According to r²SCAN+D3(BJ), a neutral Li interstitial in InGaS2 (space group P-6m2) (32-atom cell, from the pure elements) (remark: doubtful) has an energy of formation of -0.70 eV.
According to DFT-PBE, neutral V(Ti) in a sheet of Cl6GaTi (32-atom supercell, referenced to the pure elements) has an energy of formation of 3.29 eV.
According to PBE+D3(BJ), a two-dimensional crystal of monoclinic CuI8Ni3 (space group C2/m) (N = 2 layers) has a mean NN distance of 2.700 Å, a distance between the outermost atomic planes of 9.726 Å and an avg. interlayer spacing of 6.441 Å.
At the DFT (LDA) level, Sb substituting for S (site 1 of 4) in ZrSn3S4Se4 (space group P3m1) (1 in 12) (remark: doubtful: the moment doesn't fit the electron count, so bands are partly filled on this k-mesh) shows a net μ_spin per cell of 0.692 μB and a largest local magnetic moment (spin contribution) of 0.183 μB.
At the DFT-PBE level, hexagonal RhTi (space group P-6m2) shows a N(E) within ~0.2 eV of E_F of 1.454 states/eV per atom and an average Fermi velocity of 2.672 10⁵ m/s.
At the PET-OMat-S (machine-learned potential) level, orthorhombic Ga2In2Sr (space group Imm2) shows a V/N of 26.2 Å³ per atom.
At the HSEsol level, orthorhombic Sb2Se3 (space group Pnma) (remark: doubtful: the k-points may have missed a band edge, or a crossing of bands) shows a theoretical electronic band gap of 1.23 eV. In the lab, Sb2Se3 (Pnma) shows a band gap of 1.2 eV (orthorhombic).
According to DFT-PBE, hexagonal N3TaW2 (space group P-6m2) has a unit-cell parameter a of 2.903 Å and a c of 8.685 Å.
At the DFT (LDA) level, the (1 1 0) surface of monoclinic Ge2Si4W3 (space group C2/m) (7.6 Å slab) shows a N(E) within ~0.2 eV of E_F of 0.471 states/eV per atom.
According to PBE+D3(BJ), monoclinic ordered Ta0.5Nb0.5Cl4 (space group C2) has a maximum zone-centre phonon frequency ω_max of the modelled cell of 382.6 cm⁻¹ and a NbCl4–TaCl4 mixing energy (C2/m endmembers as reference) of -2.918 meV atom⁻¹.
According to DFT-PBEsol, trigonal GeSeSn2Te2 (space group P3m1) (remark: doubtful: it includes the strain energy of another functional's geometry) has a formation energy from the elements of -0.25 eV atom⁻¹.
At the LAK level, the (0 1 0) surface of orthorhombic ClCsFH (space group Ima2) (3.4 Å slab) (remark: doubtful: it includes the strain energy of another functional's geometry) shows a γ_surf of 0.20 J/m2.
At the DFT-r2SCAN level, neutral P(i) in monoclinic ordered CdAs0.5P1.5 (space group C2) (24-atom supercell, referenced to the pure elements) (remark: doubtful: it includes the strain energy of another functional's geometry) shows an energy of formation of 2.14 eV.
According to r²SCAN+D3(BJ), neutral V(Mo) in orthorhombic MoSSe (space group Pnma) (24-atom supercell) has a theoretical gap between the highest occupied and lowest unoccupied levels of 0.059 eV.
According to DFT-PBEsol, the (1 0 0) surface of tetragonal HfO2 (19.7 Å slab) has an electron affinity of 1.94 eV. As measured, HfO2 (phase not stated) has an electron affinity of 2.7 eV.
According to DFT (LDA), Mo3Se2S4 (space group P1) has a V/N of 17.8 Å³ per atom.